Simulation summary

r2SCAN+D4 run on HfSe3 (P21/m, monoclinic) finished: Se vacancy formation energy E_vac at the surface = 0.34 eV
r2SCAN+D4 run on Ge4Se9 (Pca21, orthorhombic) finished: Se vacancy formation energy E_vac at the surface = -0.04 eV
r2SCAN+rVV10 run on β-SnSe (Cmcm) finished: Se vacancy formation energy E_vac at the surface = 1.88 eV
r2SCAN+rVV10 run on Tl2BaSe2 (R-3m, rhombohedral) finished: Se vacancy formation energy E_vac at the surface = 3.87 eV